Simulation summary

At the DD-RSH-CAM level, a H interstitial in InAs shows a shortest H–As bond length, q = +1 of 1.50 Å.
According to r²SCAN+rVV10, a H-for-Se substitution in As₂Se₃ (C2/m) (Wyckoff letter i, multiplicity 4, bonded to 3 As, mean bond length 2.64 Å) has a shortest H–As bond length, q = +1 of 1.56 Å, an off-center displacement of H (charge state +1) of 1.01 Å, a shortest H–As bond length, q = -1 of 1.55 Å and an off-center displacement of H (charge state -1) of 1.07 Å.